Computed values

r2SCAN gives monoclinic Tb2Cu(SO4)2(OH)4 [#14] an elastic constant (C46) of -8.3 GPa.
r2SCAN gives rhombohedral Fe2ZnC [#160] a magnetisation of 0.87 T and a spin polarisation at Fermi level of -8 %.
r2SCAN+rVV10 predicts that orthorhombic RbPbPS4 [#62] has an elastic constant (C44) of 2.8 GPa, an elastic constant (C55) of 2.0 GPa and an elastic constant (C66) of 12.7 GPa.
r2SCAN gives Ni2B [Fddd] an elastic constant (C44) of 97.0 GPa, an elastic constant (C55) of 106 GPa and an elastic constant (C66) of 111 GPa.
r2SCAN gives rhombohedral Li6IrO6 [#148] a largest spin moment within a sphere of 1.19 μB.
r2SCAN+U gives triclinic Co3W(PO4)6 [#1] a calculated band gap of 0.0 eV.
r2SCAN predicts that tetragonal BaYMn2S5 [#123] has a formation energy of -1.7 eV per atom.
r2SCAN predicts that tetragonal Sr2Cu3InGa4 [#115] has an absorption of a small sphere in water (400 to 700 nm) of 25 μm²/μm³ and an absorption of a small sphere in water (700 to 1350 nm) of 5.0 μm²/μm³.